Task: estimate the rev-vdW-DF2 result for an interstitial P atom beneath the TaSi$_2$(10$\bar{1}$2) surface with Si termination (energetically most favourable site 2.15–4.3 Å into the slab, at 1.0 P atoms per square nanometre) (remark: metastable, as a structure with a displaced host atom lies over 1 eV lower).
Answer: P z-coordinate relative to the top atoms of the clean slab (positive towards vacuum) -3.88 Å, P–Si NN distance 2.18 Å, P–Ta NN distance 2.26 Å and net Bader charge of P -1.47 e

Task: estimate the rev-vdW-DF2 result for subsurface interstitial P under the Si/Ti-terminated Ti5Si3(0001) surface (2.1 P atoms/nm², most stable site up to 2.15 Å deep).
Answer: P z-coordinate relative to the top atoms of the clean slab (positive towards vacuum) -1.19 Å, P–Ti NN distance 2.33 Å and net Bader charge of P -1.48 e